When a dangling bond on a Ga atom bonded to three N, with Br added, near the interface of Si<sub>3</sub>N<sub>4</sub> on the polar orientations of GaN (0.6 Å deep in GaN, interface 1, Ga-face (0001) GaN/Si<sub>3</sub>N<sub>4</sub>) is calculated with r2SCAN (remark: one site in one model; shallow levels aren't counted; a lower structure may be missing; the passivant also bonds to other atoms; the carrier is trapped on other atoms nearby), the preferred charge state in the p-type limit (Fermi level at the GaN VBM) is 1 e and the favored charge state under n-type-limit conditions, E<sub>F</sub> = E<sub>C</sub> of GaN is 0.00 e.
We ran TASK on an N vacancy with added H and F near the interface of Al2O3 on GaN(0001) (1.5 Å deep in GaN, interface 1, Ga-face (0001) GaN/Al<sub>2</sub>O<sub>3</sub>) (remark: one site in one model; shallow levels aren't counted; its depth differs with its charge) and found that its preferred charge state in the p-type limit (Fermi level at the GaN VBM) is 3 e and its favored charge state under n-type-limit conditions, E<sub>F</sub> = E<sub>C</sub> of GaN is -1 e.
When an O vacancy plus H close to the interface between SiO<sub>2</sub> and a polar face of GaN (interface 1, GaN (0001) (Ga face)/amorphous SiO<sub>2</sub>, d = 5.8 Å into the SiO<sub>2</sub>) is calculated with TASK (remark: one site in one model; shallow levels aren't counted; the passivant doesn't stay bonded at the defect; the defect moves or rebonds away from this site), the preferred charge state in the p-type limit (Fermi level at the GaN VBM) is 3 e and the favored charge state under n-type-limit conditions, E<sub>F</sub> = E<sub>C</sub> of GaN is -1 e.
When V_Ga close to the coherent Al<sub>0.25</sub>Ga<sub>0.75</sub>N/GaN(0001) heterointerface, Al<sub>0.25</sub>Ga<sub>0.75</sub>N strained to GaN (3.6 Å inside GaN from its Ga-polar (0001) interface with Al<sub>0.25</sub>Ga<sub>0.75</sub>N (interface 1), bonded to 4 N) is calculated with r2SCAN (remark: one site in one model; shallow levels aren't counted; the defect moves or rebonds away from this site), the preferred charge state in the p-type limit (Fermi level at the GaN VBM) is 3 e and the favored charge state under n-type-limit conditions, E<sub>F</sub> = E<sub>C</sub> of GaN is -3 e.
We ran HSE06 on (V_N + H) near the interface of GaN(0001) with overlying Al<sub>2</sub>SiO<sub>5</sub> (1.5 Å deep in GaN, interface 1, Ga-face (0001) GaN/Al<sub>2</sub>SiO<sub>5</sub>) (remark: one site in one model; shallow levels aren't counted; the passivant doesn't stay bonded at the defect; includes a wider rearrangement of the stack; its depth differs with its charge) and found that its preferred charge state in the p-type limit (Fermi level at the GaN VBM) is 4 e and its favored charge state under n-type-limit conditions, E<sub>F</sub> = E<sub>C</sub> of GaN is 0.00 e.
We ran HSE06 on (V_N + O) near the interface of GaN(0001) with overlying HfO<sub>2</sub> (1.5 Å deep in GaN, interface 1, Ga-face (0001) GaN/HfO<sub>2</sub>) (remark: one site in one model; shallow levels aren't counted; its depth differs with its charge) and found that its preferred charge state in the p-type limit (Fermi level at the GaN VBM) is 1 e and its favored charge state under n-type-limit conditions, E<sub>F</sub> = E<sub>C</sub> of GaN is -1 e.